When CuIn2WO4 (copper indium tungsten oxide) in R3 is calculated with DFT-r2SCAN, the V/N is 14.3 Å³ per atom. We ran DFT-r2SCAN on intermetallic Sr3Mo2Al3 in Pmm2 and found that its V/N is 30.3 Å³ per atom. When Ba2NiAs2 in Cmcm is calculated with DFT-r2SCAN, the V/N is 26.3 Å³ per atom. When BaCdInBi2 in R-3m is calculated with r²SCAN+rVV10, the E_f is -0.53 eV per atom.